First-principles data

A 2D sheet of BN was studied in HSE06@PBE, where its calculated band gap equals 5.65 eV.
Cd4MgSe5 in I-4m2 was studied in PBEsol+D3(BJ), where its volume equals 27.5 Å³ per atom.
A 2D sheet of GeBi2Te4 (in-plane strain: -0.5%, biaxial) was studied in HSE06 hybrid DFT (remark: doubtful), where its electron affinity equals 3.98 eV.
GaGe2SbSe5 in P3m1 was studied in DFT (PBEsol) (remark: doubtful: it includes the strain energy of another functional's geometry), where its energy of formation equals -0.29 eV per atom.
BeSO4 in F-43m was studied in DFT-LDA (remark: doubtful), where its hole mass (harmonic mean over directions) equals 1.728 m_e.
Within GW (G0W0@LDA), SrTiO3 in P4mm is found to have a calculated smallest direct gap of 3.869 eV. Experimentally, SrTiO3 (cubic perovskite, Pm-3m) has a smallest direct gap of 3.75 eV (Γ-Γ).
SrCd2As2 in P-3m1 was studied in r2SCAN meta-GGA, where its calculated band gap equals 0.66 eV.
Within DFT (PBEsol), LaTaO4 in P-4m2 is found to have an energy of formation of -3.02 eV per atom.
ordered W0.5Mo0.5N in Amm2 was studied in DFT (PBE), where its energy of formation equals -0.22 eV per atom.
ordered GeS0.5Te0.5 in Pm ((001)-plane biaxial strain: -1%) was studied in DFT (PBEsol), where its longest distance from Ge to its first shell of neighbours equals 2.540 Å and its strain normal to the (001) plane equals 0.107 %.
Within rSCAN, Nb4CP3 in Pmmm (at 20 GPa) is found to have a density of states within about 0.2 eV of the Fermi level of 0.491 states/eV per atom.
CuRuRhNiAl4 in Pmm2 was studied in SCAN, where its density of states within about 0.2 eV of the Fermi level equals 0.423 states/eV per atom.
Within DFT-LDA, Sn2SeTe in R-3m (+1.5% uniaxial strain along [1-100]) is found to have a volume of 28.1 Å³ per atom.
Within PBE+D3(BJ), LiZr4N4Cl4 in R-3m is found to have a volume of 16.5 Å³ per atom.
ordered Ga0.875Al0.125P in P3m1 was studied in DFT (PBEsol), where its energy of formation equals -0.42 eV per atom.
Within DFT (PBE), Nd2NiO4 in I4/mmm (remark: not the ground state) is found to have a net moment of 0.99 μB per atom.
Within PBE+D3(BJ), ordered Ge0.5Si0.5C in P-6m2 (-1% uniaxial strain parallel to [0001]) is found to have a lattice constant a of 3.161 Å, a lattice constant c of 6.621 Å, a density of 3.615 g/cm³, a mean distance to the nearest neighbour of 1.825 Å, a shortest distance from Si to its first shell of neighbours of 1.825 Å and a longest distance from Si to its first shell of neighbours of 1.825 Å.
Sr2CoTeO6 in I4/m was studied in r2SCAN meta-GGA (remark: doubtful: the run may have ended in a false, metastable or unconverged electronic or spin state), where its density of states within about 0.2 eV of the Fermi level equals 0.467 states/eV per atom and its spin polarisation near the Fermi level equals -99.99 %.
Si2CGe in P-4m2 was studied in DFT (PBEsol), where its elastic constant C44 equals 93.13 GPa.
Within DFT (PBEsol), La2FeAlO6 in P4/mmm is found to have a density of states within about 0.2 eV of the Fermi level of 0.250 states/eV per atom, a spin polarisation near the Fermi level of -56.74 % and a largest spin moment on one atom of 1.941 μB.
Within PET-OMat-S (machine-learned potential), RbYV2O6 in P4/mmm is found to have a shear modulus (Hill average) of 87.77 GPa, a Young's modulus (Hill average) of 223.9 GPa, an elastic constant C11 of 248.6 GPa, an elastic constant C12 of 115.4 GPa, an elastic constant C13 of 103.2 GPa and an elastic constant C33 of 373.1 GPa.
Within r2SCAN meta-GGA, cubic PbZrO3 is found to have a mean electron mass of 0.29 electron masses.
Within rSCAN, Ge4SSeTe2 in Pm (remark: doubtful: it includes the strain energy of another functional's geometry) is found to have an energy of formation of -0.08 eV per atom.
Within DFT (PBEsol), BaIr2P2 in I4/mmm is found to have a density of states within about 0.2 eV of the Fermi level of 0.511 states/eV per atom.